r²SCAN run on clinopyroxene calcium magnesium metasilicate finished: 58.4 nm reflectivity calculated with time-dependent DFT = 14.2 %, 30.4 nm reflectivity calculated with time-dependent DFT = 1.61 %, TDDFT absorption depth at 58.4 nm = 6.7 nm, TDDFT absorption depth at 30.4 nm = 17.2 nm